First-principles data

ordered Sr0.8Ca0.2O (I4/m), Ca self-interstitial by r2SCAN with HSE06 band edges (remark: further charges may be stable) -> ε(+2/+1) − E_v 4.81 eV, E_c − ε(+2/+1) 0.08 eV, ε(+1/0) − E_v 4.87 eV, E_c − ε(+1/0) 0.02 eV